DFT results

Compound & Space group & System & Theory & Remark & Electron density-of-states effective mass (HSE06) [m_0] \\
\hline
NiSnBr$_6$ & P$\bar{3}$1c & - & HSE06 with spin-orbit coupling where it matters, at 300 K & without spin-orbit coupling & 1.07 \\
AgGa$_3$As$_2$Se$_2$ & P$\bar{4}$m2 & - & HSE06 with spin-orbit coupling where it matters, at 300 K & - & 0.09 \\
Zn$_2$GaO$_2$N & Cmc2$_1$ & - & HSE06 with spin-orbit coupling where it matters, at 300 K & - & 0.22 \\
cubic GeTe & - & - & HSE06 with spin-orbit coupling where it matters, at 300 K & - & 0.29 \\
YMoO$_3$ & Pnma & - & HSE06 with spin-orbit coupling where it matters, at 300 K & without spin-orbit coupling & 1.11 \\
Sn$_5$W$_8$O$_{22}$ & P6$_3$/m & - & HSE06 with spin-orbit coupling where it matters, at 300 K & - & 7.40 \\
MgGa$_2$SnAs$_4$ & I$\bar{4}$2m & carriers: electrons & HSE06 with spin-orbit coupling where it matters, at 300 K & - & 0.08 \\
BaIn$_2$Te$_4$ & Cccm & - & HSE06 with spin-orbit coupling where it matters, at 300 K & - & 0.30 \\
Cs$_5$BiO & Immm & - & HSE06 with spin-orbit coupling where it matters, at 300 K & - & 0.19 \\
tolovkite (IrSbS) & P213 & - & HSE06 with spin-orbit coupling where it matters, at 300 K & - & 3.89 \\
defect chalcopyrite CdIn$_2$Se$_4$ & - & - & HSE06 with spin-orbit coupling where it matters, at 300 K & - & 0.15 \\
AuGeAs & C2 & - & HSE06 with spin-orbit coupling where it matters, at 300 K & - & 0.34 \\